First-principles data

| compound | symmetry | method | wave-like tunneling fraction of the lattice thermal conductivity at 300 K calculated with r2SCAN [%] | mode-averaged phonon linewidth normalized by frequency at 300 K with the r2SCAN meta-GGA [%] |
|---|---|---|---|---|
| copper manganese tantalum sulfide Cu6MnTaS8 | P-4m2 | Boltzmann equation in r²SCAN | 2.00 | 2.2 |